Crystal; System; Theory; Remark; Onset of the O K-edge absorption (where the cross-section reaches 0.25 Mb) [eV]; Centroid of the O K-edge absorption (over 528 to 548 eV) [eV]; Peak energy of the O K-edge absorption (1st of 3 peaks) [eV]; Peak energy of the O K-edge absorption (2nd of 3 peaks) [eV]; Peak energy of the O K-edge absorption (3rd of 3 peaks) [eV]
amorphous InGaZnO4 (cooled at 3 K/ps); "O atom (neighbours Ga at 1.78 Å (which has 4 O), Zn at 2.02 Å (4 O), In at 2.18 Å (5 O); 2.22 Å from the defect) at an O vacancy (charge +2; the missing O was bonded to 2 In and 1 Ga; nearest metals In at 2.5 Å, In at 2.6 Å, Ga at 2.6 Å, Ga at 3.2 Å and Zn at 3.2 Å), 1 eV broadening, energy scale calibrated to ZnO's measured peak"; r2SCAN with half a core hole; "such values missed their lab check; a learned potential made the glass"; 531.43; 538.76; 534.3; 538.2; 543.4